Ni4MnGe3 [Im-3m] by r2SCAN meta-GGA (remark: not the ground state) → net magnetization 0.56 μB/atom